First-principles data

A Re_{Zn} center in rhombohedral indium gallium zinc oxide in R3m was studied in r2SCAN with HSE06 band edges (remark: a lower state may be missing; a further charge may be stable), where its minimum stable charge state equals 1 e.
Within ωB97M-V without VV10//ωB97X-D3(BJ), gaseous BBr3(PMe3) (name: tribromo(trimethylphosphine)boron) (remark: not checked against measurements) is found to have a rotationally averaged electronic polarisability in the static limit of 20.9 Å3.
Within ωB97M-V//r2SCAN+rVV10, MoO2Cl2 adsorbed on a full inhibitor layer of CF3COOH (bound by CF3COOH + OH* → C2O2F3* + H2O; 3.6 per nm²) on amorphous Al2O3 film surface with an areal OH density of 7.2/nm² (1.11 nm² supercell) (remark: not checked against measurements; one patch of a glass that a learned potential made; the slab has a lower form) is found to have a molecular ΔE_ads (negative for binding) of -0.77 eV.
The etch step (*Si)Si(OH)3 + OH(g) → *Si• + Si(OH)4(g) (OH• breaking the last Si-Si back bond; once the site has reacted with 2 H2O) on Si(111) capped by a monolayer of H, one on each topmost Si (1.15 nm² surface cell) was studied in rev-vdW-DF2//r2SCAN+rVV10 (remark: r2SCAN+rVV10 missed its lab check on barriers; its electronic state is in doubt; no saddle was found; semilocal DFT tends to lower or remove radicals' barriers), where its Ea,overall (largest rise from any state to a later one, incl. desorption) equals 0.41 eV.